At the HSE06+BSE level, RaMnSO6 (P312, trigonal) (at 6 GPa) shows a binding energy of the lowest zero-momentum exciton of 1.744 eV.

At the HSE06+BSE level, Ge2H6O2Se (Cmcm, orthorhombic) (in the Ge2H6O2S lattice) shows a binding energy of the lowest zero-momentum exciton of 1.151 eV, a first bright exciton energy EX of 2.723 eV and a refractive index at λ = 589 nm from the Bethe–Salpeter equation of 2.111.